First-principles data

## Sn(SeO3)2 (space group R3)
r2SCAN+rVV10 results
density-of-states mass of conduction electrons: 5.4 m₀
effective density of states in the conduction band at room temperature: 3.1e+20 cm⁻³
energy separation between the two lowest conduction bands: 1.51 eV
effective mass of a hole (m*_h): 5.3 m₀
hole DOS effective mass: 17 m₀
hole effective density of states (Nv) at room temperature: 1.7e+21 cm⁻³